Calculated properties

At the LAK on r²SCAN geometries level, an O atom (neighbours Ga at 1.82 Å (which has 4 O), In at 2.13 Å (3 O), In at 2.20 Å (6 O); 2.95 Å from the defect) at an O vacancy holding one H (charge -1; as H on metal; the missing O was bonded to 2 In and 1 Zn; nearest metals Zn at 1.7 Å, In at 1.7 Å, In at 2.3 Å, Zn at 3.2 Å and In at 3.3 Å) in amorphous InGaZnO4 with a low mass density of 5.53 g cm⁻³ (remark: such values missed their lab check; a learned potential made the glass; metals trap two of the electrons, and in HSE06 such forms are almost never as stable as charge +1) shows an oxygen-17 quadrupolar coupling C_Q of 5.25 MHz and an EFG asymmetry parameter η of 0.35.
According to HSE06 on r²SCAN geometries, an O atom (bonded to 3 In; 3.42 Å from the defect) at an O vacancy holding one H (charge +1; as H on metal; the missing O was bonded to 4 In; nearest metals In at 2.2 Å, In at 2.2 Å, In at 2.5 Å, In at 3.1 Å and Zn at 3.4 Å) in amorphous In-Ga-Zn oxide (In:Ga:Zn = 10:1:1) (remark: such values missed their lab check; a learned potential made the glass) has an oxygen-17 quadrupolar coupling C_Q of 6.52 MHz.
According to DFT (r2SCAN), an O atom (bonded to 1 In and 3 Zn; to 1 In, 1 Ga and 2 Zn without the defect; 2.88 Å from the defect) at an O vacancy holding one H (charge -1; as H on metal; the missing O was bonded to 1 In, 1 Ga and 1 Zn; nearest metals Zn at 1.9 Å, In at 2.2 Å, Ga at 2.4 Å, Ga at 3.0 Å and Ga at 3.4 Å) in amorphous In-Ga-Zn-O (In:Ga:Zn = 2:1:1) (remark: such values missed their lab check; a learned potential made the glass; metals trap two of the electrons, and in HSE06 such forms are almost never as stable as charge +1; includes a lasting rearrangement of the glass) has an oxygen-17 quadrupolar coupling C_Q of 4.18 MHz and an EFG asymmetry parameter η of 0.60.
According to HSE06 on r²SCAN geometries, an O atom (bonded to 1 In and 2 Ga; to 2 In and 2 Ga without the defect; 2.94 Å from the defect) at an O vacancy (charge +2; the missing O was bonded to 2 In and 1 Ga; nearest metals In at 2.5 Å, In at 2.6 Å, Ga at 2.9 Å, Ga at 3.1 Å and In at 3.5 Å) in indium gallium oxide (amorphous, 3 In per 1 Ga) (remark: such values missed their lab check; a learned potential made the glass) has an oxygen-17 quadrupolar coupling C_Q of 5.78 MHz.
According to r²SCAN with semicore states, an O atom (bonded to 2 In and 1 Zn at 1.92 to 2.14 Å) in amorphous In-Ga-Zn oxide (In:Ga:Zn = 3:1:1) (defect-free, quenched sample 1) (remark: such values missed their lab check; a learned potential made the glass; the sign means little, as η is near 1) has an oxygen-17 quadrupolar coupling C_Q of 4.64 MHz.
At the HSE06 on r²SCAN geometries level, an O atom (bonded to 4 In; 3.21 Å from the defect) at interstitial H (charge +1; as a hydroxyl; nearest metals Ga at 2.4 Å, In at 2.6 Å, In at 2.6 Å, Zn at 2.7 Å and In at 2.8 Å) in amorphous In-Ga-Zn-O (In:Ga:Zn = 3:1:2) (remark: such values missed their lab check; a learned potential made the glass) shows an oxygen-17 quadrupolar coupling C_Q of 1.66 MHz.
At the HSE06 on r²SCAN geometries level, an O atom (bonded to 3 Ga; 3.59 Å from the defect) at an O vacancy (charge 0; the missing O was bonded to 2 Ga and 1 Zn; nearest metals Ga at 1.6 Å, Ga at 1.8 Å, Zn at 2.5 Å, Ga at 3.0 Å and Ga at 3.3 Å) in gallium zinc oxide (amorphous, 5 Ga per 1 Zn) (remark: such values missed their lab check; a learned potential made the glass) shows an oxygen-17 quadrupolar coupling C_Q of 6.36 MHz.
At the LAK on r²SCAN geometries level, an O atom (bonded to 2 In and 2 Zn; 3.00 Å from the defect) at an O vacancy (charge +2; the missing O was bonded to 3 In and 1 Zn; nearest metals In at 2.3 Å, In at 2.3 Å, Zn at 2.6 Å, In at 2.6 Å and In at 3.7 Å) in amorphous In-Ga-Zn-O (In:Ga:Zn = 5:1:3) (remark: such values missed their lab check; a learned potential made the glass) shows an oxygen-17 quadrupolar coupling C_Q of -2.66 MHz.
According to HSE06 on r²SCAN geometries, an O atom (bonded to 2 In and 2 Ga at 1.82 to 2.62 Å) in indium gallium oxide (amorphous, 1 In per 2 Ga) (pristine, quenched model 2) (remark: such values missed their lab check; a learned potential made the glass; the sign means little, as η is near 1) has an oxygen-17 quadrupolar coupling C_Q of 3.53 MHz.
At the r²SCAN with semicore states level, an O atom (bonded to 2 In and 2 Zn at 2.03 to 2.20 Å) in amorphous In-Ga-Zn-O (In:Ga:Zn = 4:2:3) (pristine, quenched model 5) (remark: such values missed their lab check; a learned potential made the glass) shows an oxygen-17 quadrupolar coupling C_Q of -1.81 MHz.
According to LAK on r²SCAN geometries, an O atom (bonded to 1 In and 2 Ga; 2.90 Å from the defect) at interstitial H (charge +1; as a hydroxyl; nearest metals Ga at 2.4 Å, Ga at 2.5 Å, In at 2.5 Å, In at 2.6 Å and Ga at 3.1 Å) in indium gallium oxide (amorphous, 1 In per 1 Ga) (remark: such values missed their lab check; a learned potential made the glass) has an oxygen-17 quadrupolar coupling C_Q of 4.79 MHz.
At the HSE06 on r²SCAN geometries level, an O atom (bonded to 3 In; 3.87 Å from the defect) at interstitial H (charge +1; as a hydroxyl; nearest metals In at 2.6 Å, In at 2.7 Å, In at 2.7 Å, In at 2.8 Å and In at 3.0 Å) in indium zinc oxide (amorphous, 5 In per 1 Zn) (remark: such values missed their lab check; a learned potential made the glass) shows an oxygen-17 quadrupolar coupling C_Q of 3.66 MHz.